Crystal, Symmetry, Method, Result
monoclinic Li3Tb2ErSe6, C2/m, r2SCAN, shortest Er–Se bond length 2.83 Å; shortest Li–Se bond length 2.83 Å; shortest Tb–Se bond length 2.86 Å
monoclinic K2SrBr2Cl2, C2/m, r2SCAN+rVV10, shortest Sr–Cl bond length 2.88 Å; shortest Sr–Br bond length 2.98 Å; shortest K–Cl bond length 3.20 Å
monoclinic Ca4NiAu, C2/c, r2SCAN, shortest Ca–Ni bond length 2.88 Å; shortest Ca–Au bond length 3.02 Å
monoclinic Ag3Au4In2, C2/m, r2SCAN, shortest Ag–Ag distance 2.90 Å; shortest Ag–Au bond length 2.91 Å; shortest Au–Au distance 2.91 Å; shortest Au–In bond length 2.92 Å
cubic ScCuAuZn, F-43m, r2SCAN, shortest Cu–Zn bond length 2.75 Å; shortest Sc–Au bond length 2.75 Å; shortest Sc–Cu bond length 2.75 Å
monoclinic CoSc6Se5, C2/m, r2SCAN, shortest Co–Sc bond length 2.43 Å; shortest Sc–Se bond length 2.75 Å
tetragonal PrCr4Al8, I4/mmm, r2SCAN, shortest Cr–Cr distance 2.61 Å; shortest Cr–Al bond length 2.63 Å; shortest Al–Al distance 2.72 Å; shortest Pr–Al bond length 3.20 Å
Na2ScPuSe4, P2/m, r2SCAN+rVV10, shortest Sc–Se bond length 2.74 Å; shortest Pu–Se bond length 2.89 Å; shortest Na–Se bond length 2.93 Å
tetragonal ordered Ta2.5Nb0.5Sb, P-4m2, r2SCAN, shortest Ta–Nb bond length 2.63 Å; shortest Ta–Ta distance 2.63 Å; shortest Ta–Sb bond length 2.94 Å
tetragonal Sr6ZnGa, I4/mmm, r2SCAN, shortest Sr–Ga bond length 3.38 Å; shortest Sr–Zn bond length 3.38 Å; shortest Sr–Sr distance 3.69 Å
rhombohedral Sc2Ir3Si, R-3m, r2SCAN, shortest Ir–Si bond length 2.45 Å; shortest Sc–Ir bond length 2.82 Å
monoclinic RaGa2Br8, C2/m, r2SCAN+rVV10, shortest Ga–Br bond length 2.33 Å; shortest Ra–Br bond length 3.34 Å
triclinic C18H9Cl2N3O3, P-1, r2SCAN+rVV10, shortest H–N bond length 1.02 Å; shortest C–H bond length 1.08 Å; shortest C–N bond length 1.15 Å; shortest C–O bond length 1.22 Å; shortest C–C distance 1.38 Å; shortest C–Cl bond length 1.73 Å
triclinic CaHf7O15, P1, r2SCAN, shortest Hf–O bond length 2.00 Å; shortest Ca–O bond length 2.31 Å
MgPt2Zn, P4/mmm, r2SCAN, shortest Pt–Zn bond length 2.65 Å; shortest Mg–Pt bond length 2.75 Å
tetragonal Li6CuF8, I4/mmm, r2SCAN+U, shortest Cu–F bond length 1.88 Å; shortest Li–F bond length 1.99 Å